compound  symmetry  theory  result
Ag2Au6Sn  C2/m  r²SCAN  color coordinate L* 88; a* coordinate in CIELAB color space 2; b* value 11; chroma (C*_ab) 11
V5W3O20  P-1  r²SCAN+U  m*_DOS (electrons) 14 m_0; effective density of states for electrons at room temperature 1.4e+21 per cm³; separation between the lowest conduction band and the next one of the same spin 0.00 eV; energy of the opposite-spin conduction band minimum above the CBM 0.03 eV; effective mass of holes 4.9 m_0; density of states effective mass of holes 2.6 m_0